Simulation summary

Crystal; Space group; System; Method; Remark; Result
orthorhombic MgZrCo (110); #63; 12.4 Å thin film; r2SCAN+rVV10; -; computed band gap 0.0 eV
tetragonal Ba₂RhPdGa; #129; neutral Ga vacancy, 30-atom simulation cell, with respect to the elemental phases; DFT-HSE06; doubtful: it includes the strain energy of another functional's geometry; formation energy 2.5 eV
SrZn3Ga; I4mm; neutral Zn interstitial, 25-atom cell, from the pure elements; DFT-r2SCAN; -; formation energy 1.3 eV
V3Rh2Pt; P4/mmm; (110) surface, 3.8 Å film; optB88-vdW; -; density of states within about 0.2 eV of the Fermi level 1.360 states/eV per atom
monoclinic Mg₆ZnAl; #12; Sn on the Zn site, 1 in every 4 substituted; DFT-HSE06; doubtful: it includes the strain energy of another functional's geometry; substitution energy -0.1 eV
HfFe6Zn6; C2/m; neutral Zn vacancy (site 3 of 3), 26-atom cell; r2SCAN+rVV10; -; "density of states within about 0.4 eV of the Fermi level 0.611 states/eV per atom; spin polarisation near the Fermi level -34.05 %; net spin moment of the cell 27.31 μB; largest spin moment on one atom 2.739 μB"
orthorhombic ordered Hg₀.₂₅Zn₀.₇₅Te; #25; Al on the Zn site (site 1 of 2), 1 in every 12 substituted; DFT-r2SCAN; -; "computed widest gap near the Fermi level 0.957 eV; computed gap between filled and empty levels 0.000 eV"
cubic CaPtGe; #198; Ta on the Ca site, 1 in every 8 substituted; GAM; -; density of states within about 0.4 eV of the Fermi level 0.449 states/eV per atom
tetragonal Pt₅Au₄ (100); #139; 8.5 Å thin film; r2SCAN+SOC; -; surface energy 1.8 J/m2
hexagonal MnAl₆Si₂ (10-10); #189; 17.7 Å thin film; DFT-HSE06; doubtful; work function 3.6 eV
triclinic In₃GaNAs₃; #1; Si on the Ga site, 1 in every 4 substituted; DFT-r2SCAN; -; "lattice constant a 4.062 Å; lattice constant b 6.957 Å; lattice constant c 7.039 Å; mean distance from the doped site to its nearest neighbour 1.757 Å; change in volume per atom 0.184 %"
tetragonal RbAgC₂; #123; -; DFT-PBEsol; -; formation energy 0.4 eV/atom
hexagonal Zr₃V₂Ge₃; #193; neutral interstitial Zr, 32 atoms per supercell; rMS-RPBEl; -; density of states within about 0.4 eV of the Fermi level 0.592 states/eV per atom
tetragonal TiTa (101); #123; 10.3 Å thin film; WC; doubtful: it includes the strain energy of another functional's geometry; surface energy 2.6 J/m2
orthorhombic Ba₂TiS₃Se (010); #71; 9.8 Å thin film; DFT-r2SCAN; -; electron affinity 3.8 eV
tetragonal Pd₃CuIn₂ (101); #123; 9.2 Å thin film; DFT-HSE06; -; density of states within about 0.2 eV of the Fermi level 0.335 states/eV per atom
ZrPd14Sn; P4/mmm; neutral Pd vacancy (site 3 of 5), 32-atom cell, from the pure elements; SevenNet-l3i5 (machine-learned potential); -; formation energy 1.4 eV
tetragonal ordered Zr₀.₂₅Ti₀.₇₅AuIn₂; #139; -; vdW-DF2; -; density of states within about 0.4 eV of the Fermi level 0.546 states/eV per atom
orthorhombic Ag₂Cu₃Al₈ (110); #65; 6.8 Å thin film; AM05; doubtful; density of states within about 0.2 eV of the Fermi level 0.373 states/eV per atom
tetragonal LaPd₇As₂ (100); #139; 6.2 Å thin film; DFT-HSE06; -; work function 4.0 eV
triclinic TlCr₅Se₈; #2; Ni on the Cr site (site 1 of 3), 1 in every 10 substituted; DFT-r2SCAN; -; "net spin moment of the cell 28 μB; largest spin moment on one atom 3.099 μB"
KLiZnTe2; I-4m2; -; r2SCAN+D3(BJ)-ATM; -; mean electron effective mass 0.20 m_e
cubic Np₄SO₃; #221; Ta on the Np site (next to 4 O and 2 S), x_Ta = 6.25%; DFT-PBEsol; -; "net spin moment of the cell 50.8 μB; largest spin moment on one atom 3.172 μB"
tetragonal HfPd₄Au₄ (110); #139; 12.2 Å thin film; DFT-PBEsol; -; work function 5.0 eV
cubic AuInSn; #216; Hg on the In site, 1 in every 8 substituted; DFT-r2SCAN; -; substitution energy 0.4 eV
cubic MoRh₇; #225; neutral Mo on the Rh site (next to 2 Mo and 10 Rh), 32 atoms per supercell; N12; -; density of states within about 0.4 eV of the Fermi level 1.160 states/eV per atom
tetragonal Ta₂NbAl₉; #139; Si on the Al site (site 4 of 4), 1 in every 36 substituted; SevenNet-l3i5 (machine-learned potential); -; substitution energy 0.1 eV
orthorhombic InGaTe₅; #36; -; DFT-r2SCAN; -; computed band gap 1.1 eV
cubic Sr₂AuSb (110); #225; 13.7 Å thin film; HISS+SOC; -; computed smallest direct gap 0.642 eV
La2Pd5Pt7Sb2; Fmm2; -; MS1; -; density of states within about 0.4 eV of the Fermi level 0.377 states/eV per atom
CuGeAsS; R3m; (11-20) surface, 3.8 Å film; DFT-PBEsol; -; surface energy 0.5 J/m2
Ni4CuAl3; P4/mmm; neutral Ni-on-Cu antisite, 32-atom cell; DFT-r2SCAN; -; "mean outward shift of the defect site's first shell of neighbours -0.009 Å; largest shift of a host atom 0.019 Å"